Simulation summary

We ran r2SCAN on a Zn atom (bonded to 4 O; 3.45 Å from the defect) at an O vacancy (charge 0; the missing O was bonded to 1 In, 1 Ga and 2 Zn; nearest metals Ga at 1.5 Å, Zn at 1.7 Å, Zn at 2.1 Å, In at 2.4 Å and Zn at 3.4 Å) in amorphous indium gallium zinc oxide with an atomic ratio of In:Ga:Zn = 4:2:3 (remark: not checked against measurements; a learned potential made the glass; with the core hole its sign may differ) and found that its Zn 1s BE shift (initial state only) vs. mean Zn BE of the defect-free film is -0.31 eV and its Zn 1s binding energy shift without final-state effects, relative to the same atom in the absence of the defect is -0.06 eV.